Computed values

Compound	Case	Method	Remark	Result
bare θ-TaN(0001), ending in Ta	surface Ta atom (bonded to H and 3 N, and to C of the adsorbate; level with the adsorbate-free surface's top heavy atom) beside reacted HCOOH (split into CH2O (on Ta) and O (on Ta)), surface coverage 1.12 nm⁻²	RPBE ΔSCF on r2SCAN+rVV10 geometries	its lab check passed, but had no case like this; the surface is metastable, as it has a lower form; its calibration, in a metal, may not carry over; other products may be lower	core-level Ta 4f7/2 binding energy (from the Fermi level, calibrated to one measured line) 22.74 eV
pristine Ta(110)	surface Ta atom (bonded to 10 Ta, and to 2 C of the adsorbate; 0.1 Å above the adsorbate-free surface's top heavy atom) beside reacted hexafluorobutadiene (split into 4 × F (on Ta) and C4F2 (on Ta)), surface coverage 0.81 nm⁻²	r2SCAN ΔSCF on r2SCAN+rVV10 geometries	its lab check passed, but had no case like this; other products may be lower	core-level Ta 4f7/2 binding energy (from the Fermi level, calibrated to one measured line) 22.16 eV; core-level Ta 4f7/2 binding-energy shift (relative to the substrate's own line) 0.59 eV; initial-state part of the Ta 4f7/2 shift (relative to the substrate's own line) 0.62 eV; final-state (screening) part of the Ta 4f7/2 shift (relative to the substrate's own line) -0.03 eV
amorphous Ta2O5 with 4.7 OH per nm²	surface Ta atom (bonded to 5 O, and to Cl of the adsorbate; 1.9 Å below the adsorbate-free surface's top heavy atom) beside reacted SiH2Cl2 (split into ClH2Si (on O) and Cl (on Ta)), coverage 0.79 per nm²	r2SCAN ΔSCF on r2SCAN+rVV10 geometries	its lab check passed, but had no case like this; one small patch, and a learned potential made the glass; the surface is metastable, as it has a lower form; its calibration, in a metal, may not carry over; other products may be lower; less sure for a transition metal in a compound	core-level Ta 4f7/2 binding energy (from the vacuum level of the adsorbate-free surface, calibrated to one measured line) 30.94 eV